Computed values

Task: estimate the r²SCAN0 result for trigonal K3Lu(PO4)2 (potassium lutetium double phosphate) (space group P-3, #147).
Answer: E_f -2.85 eV atom⁻¹

Task: estimate the DFT-r2SCAN result for tetragonal Ti2CrB2 (space group P4/mbm, #127).
Answer: E_f -0.67 eV atom⁻¹

Task: estimate the DFT-PBEsol result for RuBe4 (space group Cmcm).
Answer: E_f -0.26 eV atom⁻¹

Task: estimate the DFT-r2SCAN result for MAX-phase Mo2GaC.
Answer: E_f -0.13 eV atom⁻¹

Task: estimate the DFT-r2SCAN result for hexagonal zirconium monophosphide (space group P63/mmc, #194).
Answer: E_f -1.56 eV atom⁻¹

Q: What does DFT-r2SCAN give for rhombohedral Mg3In2S6 (space group R3, #146)?
A: The E_f is -1.22 eV atom⁻¹.

Q: What does r²SCAN+rVV10 give for Y3Te2Se2 (space group C2/m)?
A: The E_f is -1.93 eV atom⁻¹.

Task: estimate the DFT-r2SCAN result for tetragonal KCu6P2 (space group P4/mmm, #123).
Answer: E_f -0.18 eV atom⁻¹

Q: What does r²SCAN+U+rVV10 give for tetragonal Ca(O2)2 (calcium superoxide) (space group I4/mcm, #140)?
A: The E_f is -1.30 eV atom⁻¹.

Q: What does DFT-r2SCAN give for monoclinic Cu2In2SeS3 (space group C2, #5)?
A: The E_f is -0.62 eV atom⁻¹.

Task: estimate the rev-vdW-DF2 result for rhombohedral Na2Mg(CO3)2 (space group R-3, #148).
Answer: E_f -2.00 eV atom⁻¹

Q: What does r²SCAN+rVV10 give for hexagonal Mg(SH)I (space group P63mc, #186)?
A: The E_f is -0.94 eV atom⁻¹.